DFT results

| Compound | Method | Shortest interfacial C–Ir bond, adsorbate C to surface Ir [Å] | Shortest interfacial N–Ir bond, adsorbate N to surface Ir [Å] | C–H bond distance in the adsorbate [Å] | C–N bond distance in the adsorbate [Å] | N–H bond distance in the adsorbate [Å] |
|---|---|---|---|---|---|---|
| CH3NHCH on Ir(111) | rev-vdW-DF2 | 2.06 | 2.14 | 1.10 | 1.48 | 1.03 |